NH4Sb(PO4)F·H2O (No. 2) by r2SCAN+rVV10 => electric field gradient Vzz at N 0.40 ×10²¹ V/m², (Vxx − Vyy)/Vzz at the N site 0.73, absolute value of eQV_zz/h at the nitrogen nucleus 0.197 MHz, position of the highest-frequency peak in the nitrogen NQR spectrum 0.183 MHz, electric field gradient Vzz at Sb -29.0 ×10²¹ V/m², (Vxx − Vyy)/Vzz at the Sb site 0.00
Ag2Cr3TaS8 (P2/m) by r2SCAN => electric field gradient Vzz at Ag -2.99 ×10²¹ V/m², (Vxx − Vyy)/Vzz at the Ag site 0.62, electric field gradient Vzz at Ta 5.00 ×10²¹ V/m², (Vxx − Vyy)/Vzz at the Ta site 0.44, absolute value of eQV_zz/h at the tantalum nucleus 383 MHz, position of the highest-frequency peak in the tantalum NQR spectrum 80.4 MHz
Ag2TaV2S6 (No. 2) by r2SCAN => electric field gradient Vzz at V -4.13 ×10²¹ V/m², (Vxx − Vyy)/Vzz at the V site 0.62, absolute value of eQV_zz/h at the vanadium nucleus 5.20 MHz, position of the highest-frequency peak in the vanadium NQR spectrum 1.07 MHz
molybdenum trifluoride (No. 167) by r2SCAN+U => electric field gradient Vzz at Mo -1.11 ×10²¹ V/m², (Vxx − Vyy)/Vzz at the Mo site 0.00, absolute value of eQV_zz/h at the molybdenum nucleus 0.589 MHz, position of the highest-frequency peak in the molybdenum NQR spectrum 0.177 MHz, electric field gradient Vzz at F 11.3 ×10²¹ V/m², (Vxx − Vyy)/Vzz at the F site 0.28
SrPt4Sn (F-43m) by r2SCAN => electric field gradient Vzz at Sr 0.00 ×10²¹ V/m², electric field gradient Vzz at Sn 0.00 ×10²¹ V/m²
NbV4Ni4P4 (I4/m) by r2SCAN => electric field gradient Vzz at P 1.39 ×10²¹ V/m², (Vxx − Vyy)/Vzz at the P site 0.19
CsTl2LaCl6 (R3) by r2SCAN+rVV10 => electric field gradient Vzz at Cs 7.46 ×10²¹ V/m², (Vxx − Vyy)/Vzz at the Cs site 0.00, absolute value of eQV_zz/h at the cesium nucleus 0.618 MHz, position of the highest-frequency peak in the cesium NQR spectrum 0.133 MHz, electric field gradient Vzz at La 1.34 ×10²¹ V/m², (Vxx − Vyy)/Vzz at the La site 0.00
ScNb5Mo6 (Immm) by r2SCAN => electric field gradient Vzz at Sc 0.42 ×10²¹ V/m², (Vxx − Vyy)/Vzz at the Sc site 0.66, absolute value of eQV_zz/h at the scandium nucleus 2.24 MHz, position of the highest-frequency peak in the scandium NQR spectrum 0.457 MHz
LaScPt2 (No. 38) by r2SCAN => electric field gradient Vzz at La -4.77 ×10²¹ V/m², (Vxx − Vyy)/Vzz at the La site 0.55, absolute value of eQV_zz/h at the lanthanum nucleus 23.8 MHz, position of the highest-frequency peak in the lanthanum NQR spectrum 4.93 MHz, electric field gradient Vzz at Sc -0.79 ×10²¹ V/m², (Vxx − Vyy)/Vzz at the Sc site 0.19
SrNiZnGe2 (No. 119) by r2SCAN => electric field gradient Vzz at Ge 7.84 ×10²¹ V/m², (Vxx − Vyy)/Vzz at the Ge site 0.31, absolute value of eQV_zz/h at the germanium nucleus 37.2 MHz, position of the highest-frequency peak in the germanium NQR spectrum 6.15 MHz
Ba3Ag2Ge2 (No. 12) by r2SCAN => electric field gradient Vzz at Ag 16.0 ×10²¹ V/m², (Vxx − Vyy)/Vzz at the Ag site 0.52, electric field gradient Vzz at Ge 6.87 ×10²¹ V/m², (Vxx − Vyy)/Vzz at the Ge site 0.78, absolute value of eQV_zz/h at the germanium nucleus 32.6 MHz, position of the highest-frequency peak in the germanium NQR spectrum 5.15 MHz
In3AlSb4 (I-42m) by r2SCAN+rVV10 => electric field gradient Vzz at Al -0.007 ×10²¹ V/m², (Vxx − Vyy)/Vzz at the Al site 0.00, absolute value of eQV_zz/h at the aluminum nucleus 0.026 MHz, position of the highest-frequency peak in the aluminum NQR spectrum 0.008 MHz, electric field gradient Vzz at Sb -4.20 ×10²¹ V/m², (Vxx − Vyy)/Vzz at the Sb site 0.36
Sc2Rh5InSi2 (No. 127) by r2SCAN => electric field gradient Vzz at Sc -1.76 ×10²¹ V/m², (Vxx − Vyy)/Vzz at the Sc site 0.73, absolute value of eQV_zz/h at the scandium nucleus 9.38 MHz, position of the highest-frequency peak in the scandium NQR spectrum 1.90 MHz, electric field gradient Vzz at In 2.19 ×10²¹ V/m², (Vxx − Vyy)/Vzz at the In site 0.00
Ca6Zn5Ga (No. 65) by r2SCAN => electric field gradient Vzz at Ga -0.80 ×10²¹ V/m², (Vxx − Vyy)/Vzz at the Ga site 0.09, absolute value of eQV_zz/h at the gallium nucleus 3.33 MHz, position of the highest-frequency peak in the gallium NQR spectrum 1.67 MHz
La3Co2Ni4 (No. 12) by r2SCAN => electric field gradient Vzz at Co -4.96 ×10²¹ V/m², (Vxx − Vyy)/Vzz at the Co site 0.67, absolute value of eQV_zz/h at the cobalt nucleus 50.4 MHz, position of the highest-frequency peak in the cobalt NQR spectrum 10.3 MHz
LiScHfS4 (Imma) by r2SCAN => electric field gradient Vzz at Li 0.017 ×10²¹ V/m², (Vxx − Vyy)/Vzz at the Li site 0.90, absolute value of eQV_zz/h at the lithium nucleus 0.017 MHz, position of the highest-frequency peak in the lithium NQR spectrum 0.009 MHz, electric field gradient Vzz at Sc 0.94 ×10²¹ V/m², (Vxx − Vyy)/Vzz at the Sc site 0.44
Y2Pd5Cu (Pbam) by r2SCAN => electric field gradient Vzz at Cu -3.61 ×10²¹ V/m², (Vxx − Vyy)/Vzz at the Cu site 0.45, absolute value of eQV_zz/h at the copper nucleus 19.2 MHz, position of the highest-frequency peak in the copper NQR spectrum 9.91 MHz
C12H7Br3O (No. 2) by r2SCAN+rVV10 => electric field gradient Vzz at O 18.2 ×10²¹ V/m², (Vxx − Vyy)/Vzz at the O site 0.90, absolute value of eQV_zz/h at the oxygen nucleus 11.3 MHz, position of the highest-frequency peak in the oxygen NQR spectrum 3.03 MHz
Cs2TaSeBr5 (No. 107) by r2SCAN+rVV10 => electric field gradient Vzz at Cs -2.05 ×10²¹ V/m², (Vxx − Vyy)/Vzz at the Cs site 0.47, absolute value of eQV_zz/h at the cesium nucleus 0.170 MHz, position of the highest-frequency peak in the cesium NQR spectrum 0.036 MHz, electric field gradient Vzz at Ta -20.2 ×10²¹ V/m², (Vxx − Vyy)/Vzz at the Ta site 0.00
CuZn6Ga (P4/mmm) by r2SCAN => electric field gradient Vzz at Cu -0.69 ×10²¹ V/m², (Vxx − Vyy)/Vzz at the Cu site 0.00, absolute value of eQV_zz/h at the copper nucleus 3.68 MHz, position of the highest-frequency peak in the copper NQR spectrum 1.84 MHz, electric field gradient Vzz at Ga 1.93 ×10²¹ V/m², (Vxx − Vyy)/Vzz at the Ga site 0.00
Zr3SnO8 (No. 121) by r2SCAN => electric field gradient Vzz at Sn 9.12 ×10²¹ V/m², (Vxx − Vyy)/Vzz at the Sn site 0.00
NbP2Se6 (No. 1) by r2SCAN+rVV10 => electric field gradient Vzz at Nb 8.02 ×10²¹ V/m², (Vxx − Vyy)/Vzz at the Nb site 0.26, absolute value of eQV_zz/h at the niobium nucleus 62.0 MHz, position of the highest-frequency peak in the niobium NQR spectrum 10.3 MHz
CaZr3Rh4 (No. 166) by r2SCAN => electric field gradient Vzz at Ca 0.53 ×10²¹ V/m², (Vxx − Vyy)/Vzz at the Ca site 0.00, absolute value of eQV_zz/h at the calcium nucleus 0.525 MHz, position of the highest-frequency peak in the calcium NQR spectrum 0.113 MHz
TiNbZn (No. 12) by r2SCAN => electric field gradient Vzz at Ti 1.29 ×10²¹ V/m², (Vxx − Vyy)/Vzz at the Ti site 0.63, absolute value of eQV_zz/h at the titanium nucleus 7.69 MHz, position of the highest-frequency peak in the titanium NQR spectrum 1.58 MHz, electric field gradient Vzz at Nb -2.80 ×10²¹ V/m², (Vxx − Vyy)/Vzz at the Nb site 0.77